Calculated properties

At the DFT (r2SCAN) level, tetragonal SrCo$_4$Ga$_8$ (space group I4/mmm) shows a nearest-neighbour Co–Co distance of 2.52 Å, a nearest-neighbour Co–Ga distance of 2.53 Å and a nearest-neighbour Sr–Ga distance of 3.02 Å.
According to DFT (r2SCAN), trigonal Ag$_2$MnTi$_2$S$_6$ (space group P$\bar{3}$1m) has a nearest-neighbour Ti–S distance of 2.46 Å, a nearest-neighbour Mn–S distance of 2.51 Å and a nearest-neighbour Ag–S distance of 2.73 Å.
According to DFT (r2SCAN), La3Rh7Sb4 (space group C2/m) has a nearest-neighbour Rh–Sb distance of 2.62 Å, a nearest-neighbour La–Rh distance of 2.99 Å and a nearest-neighbour La–Sb distance of 3.11 Å.
At the DFT (r2SCAN) level, trigonal Sc$_2$Zr$_3$N$_4$ (space group P$\bar{3}$m1) shows a nearest-neighbour Sc–N distance of 2.24 Å and a nearest-neighbour Zr–N distance of 2.26 Å.
According to DFT (r2SCAN), monoclinic CuV$_2$Se$_4$ (space group Pm) has a nearest-neighbour Cu–Se distance of 2.33 Å and a nearest-neighbour V–Se distance of 2.42 Å.
According to r²SCAN+rVV10, C₅H₈LiNO₄ (space group No. 1) has a nearest-neighbour N–H distance of 1.03 Å, a nearest-neighbour C–H distance of 1.09 Å, a nearest-neighbour C–O distance of 1.24 Å and a nearest-neighbour Li–O distance of 1.85 Å.
According to DFT (r2SCAN), YMn3Si2 (space group C2/m) has a nearest-neighbour Si–Si distance of 2.37 Å, a nearest-neighbour Mn–Si distance of 2.42 Å and a nearest-neighbour Y–Si distance of 2.97 Å.
At the r²SCAN+rVV10 level, rhombohedral InIrSe$_3$ (space group R$\bar{3}$) shows a nearest-neighbour Ir–Se distance of 2.51 Å and a nearest-neighbour In–Se distance of 2.71 Å.